Computed values

Crystal & Space group & System & experiment & Functional & Result \\
\hline
rock-salt NaBr & Fm-3m & (110) surface, 8.4 Å film & bulk NaBr (NaCl structure, Fm-3m): band gap = 7.5 eV (approximate value) & HSE06@PBE & calculated band-gap energy 4.83 eV \\
MgCdZnTe$_{3}$ & P6$_{3}$mc & - & - & DFT-PBEsol & formation energy from the elements -0.51 eV/atom \\
BiSc$_{3}$Se$_{2}$Te$_{3}$S & - & neutral Sc monovacancy (VSc) (next to 3 Se and 3 Te) in a sheet, 20-atom cell & - & DFT-PBE & calculated E$_{LUMO}$ − E$_{HOMO}$ 0.000 eV \\
TiSn$_{2}$S$_{6}$ & C2/m & 2D slab, 1 layer & - & r2SCAN+D3(BJ) & EA 5.81 eV \\
Pt$_{2}$GeSi & Pmma & (100) slab, 9.9 Å film & - & DFT-PBE & E$_{vac}$ − E$_{F}$ 4.75 eV \\
Cd$_{4}$SeS$_{3}$ & P$\bar{4}$3m & - & - & DFT (r2SCAN) & θ$_{D}$^el 206.8 K \\
HfTiSi4 & F222 & - & - & DFT-PBE & DOS near E$_{F}$ (about ±0.4 eV) 0.336 states/eV per atom \\
IrPt & - & film, in (010) orientation,, about 8 Å thick & - & DFT (r2SCAN) & E$_{vac}$ − E$_{F}$ 5.61 eV \\
AlBN2 & Cm & (010) surface, 5.3 Å film & - & HSE06@PBE & calculated band-gap energy 3.13 eV \\
Ge$_{4}$NF$_{4}$Cl & Cm & 2D slab, 2 layers & - & HSE06@PBE & calculated lowest direct band-gap energy E$_{dir}$ 2.983 eV \\
Ga$_{2}$PAs & P3m1 & (11$\bar{2}$0) slab, 3.9 Å film & - & PBE0@PBE & valence band maximum below the vacuum level 6.44 eV \\
Fe$_{2}$Co & Cmme & (110) slab, 4.6 Å film & - & DFT-PBE & DOS near E$_{F}$ (about ±0.2 eV) 1.048 states/eV per atom; spin polarisation of the electronic states near the Fermi level -60.75 %; maximum local spin moment 2.788 Bohr magnetons \\